crystal & case & method & remark & E$_{B}$ (bound if positive) relative to 2 separate interstitial F atoms at 6.1 Å in a-InGaZn$_{4}$O$_{7}$, for E$_{F}$ = E$_{VBM}$(a-InGaZn$_{4}$O$_{7}$) [eV] & BE (positive if bound) vs. 2 separate interstitial F 6.1 Å into a-InGaZn$_{4}$O$_{7}$, E$_{F}$ at the a-InGaZn$_{4}$O$_{7}$ gap centre [eV] & binding energy, positive = bound, referenced to 2 separate F interstitial atoms 6.1 Å into the amorphous InGaZn$_{4}$O$_{7}$, at E$_{F}$ = E$_{C}$(a-InGaZn$_{4}$O$_{7}$) [eV] \\
\hline
an O vacancy with added 2 F near the interface of amorphous HfO2 on amorphous InGaZn4O7 & 2.7 Å into the amorphous InGaZn4O7 from interface 1 & HSE06 & one site in one model; includes a wider rearrangement of the stack; a lower structure may be missing; not checked against measurements & 2.05 & 2.05 & 2.05 \\